When Sb(OEt)3 adsorbed on bare Cu(111) (not dissociated, surface concentration 0.67E14 cm-2) is calculated with r2SCAN+rVV10 (remark: partly dissociated, with a bond stretched by over 18%), the shortest bond from adsorbate Sb to surface Cu is 2.48 Å, the shortest bond from adsorbate O to surface Cu is 2.01 Å, the largest Sb-O bond length change upon adsorption is 0.404 Å and the largest C-O bond length change upon adsorption is 0.013 Å.